1. Al4CdSSb4 in R3m: HSE06+D3 net magnetic moment 0.00 μB per atom
2. Al4Ta11 in P2/m: r2SCAN shear modulus 94 GPa, Young's modulus 241 GPa